Li2 Se4 Sn1 Zn1 (I-4) was studied in r2SCAN+rVV10, where its E_form equals -0.94 eV per atom.
Within r2SCAN+rVV10, Mg30HgZnSe31 (P4mm) is found to have an E_form of -1.40 eV per atom.